DFT results

Calculations on La2Al2Ge (space group Cmcm) with r²SCAN yield a mass density of 5.19 g/cc, an energy above the lowest-energy combination of other phases of 2 meV per atom, a cohesive energy of the solid of 4.51 eV atom⁻¹ and a Fermi-level density of states of 0.40 per eV per atom.

With r²SCAN+rVV10, we obtain for Li2CeP2 (space group P-3m1) a mass density of 3.64 g/cc, an energy above the lowest-energy combination of other phases of 14 meV per atom and a cohesive energy of the solid of 4.06 eV atom⁻¹. Experiment gives it a density of 3.45 g/cm³ (hexagonal, X-ray density, X-ray diffraction).